Simulation summary

Task: estimate the DFT (r2SCAN) result for orthorhombic Y2O2(CO3) (yttrium oxycarbonate) (space group #63).
Answer: high-frequency dielectric constant ε∞ 3.47, ionic permittivity 8.65, refractive index 1.86, linear birefringence 0.107, sub-bandgap reflectance 0.091 and electronic polarizability 10.5 Å³ per formula unit

Experiment gives PbZr0.4Ti0.6O3 (alloy, P4mm) a spontaneous polarisation of 65 μC/cm² (along c, polarization charge from switching, epitaxial film with some a-domains).
Q: What does DFT (r2SCAN) give for orthorhombic ordered PbZr0.4Ti0.6O3 (space group #25)?
A: The Ps is 97.8 μC cm⁻², the switching energy barrier ΔE (upper limit) is 44.9 meV atom⁻¹, the polar double-well depth (upper bound) is 44.9 meV atom⁻¹, the upper bound on the theoretical polarization switching field is 8.3 MV/cm and the E_nonpolar − E_polar is 44.9 meV atom⁻¹.